Computed values

At the HSE06 on r²SCAN geometries level, an O atom (bonded to 2 Ga and 1 Zn; 3.87 Å from the defect) at an O vacancy holding one H (charge -1; as H on metal; the missing O was bonded to 1 Ga and 2 Zn; nearest metals Zn at 1.6 Å, Ga at 1.7 Å, Zn at 2.1 Å, Zn at 2.8 Å and Zn at 3.7 Å) in low-density non-crystalline InGaZnO4 (mass density 5.24 g/cm³) (remark: such values missed their lab check; a learned potential made the glass; it may ionize in a larger cell; metals trap two of the electrons, and in HSE06 such forms are almost never as stable as charge +1) shows an electric quadrupole coupling constant C_Q of the O-17 nucleus of -5.00 MHz. According to r²SCAN+rVV10, iPrOH adsorbed on amorphous SiO2 with 2.1 OSiMe3 and 2.1 OH per nm² (undissociated, 0.69 molecules/nm²) (remark: distant slab atoms move, so it may depend on the cell's size; one small patch, and a learned potential made the glass; the surface is metastable, as it has a lower form) has a net Bader charge of the adsorbate of 0.03 e and an E_vac(after adsorption) − E_vac(before adsorption) of -0.31 eV.